DFT results

Mo–Cl bond cleavage in adsorbed MoCl on Mo(111), leaving Mo* and Cl* | rev-vdW-DF2 (remark: this method puts whole depositions too far uphill) | ΔE_rxn (species adsorbed separately) 0.15 eV
Ru(0001) with 4.0 F per nm² on its terrace, etch step *RuOF2 + *F → RuOF3(g) (the Ru is an adatom, and takes F from the terrace), 1.01 nm² cell | rev-vdW-DF2//r2SCAN+rVV10 (remark: not checked against measurements) | reaction energy to the most stable adsorbed product state found 0.25 eV
methylated amorphous SiO2 with 2.8 Si-CH3/nm² and 1.4 OH/nm² (model of SiOCH), reaction BuCCH → C6H9* + H* (by C-H scission, opening one of the surface's Si-O bonds; BuCCH = 1-hexyne), surface cell area 1.45 nm² | r2SCAN+rVV10 (remark: not checked against measurements; one patch of a glass that a learned potential made; the slab may have a lower form) | reaction energy from the separated reactants to the adsorbed products, with the surface annealed -0.42 eV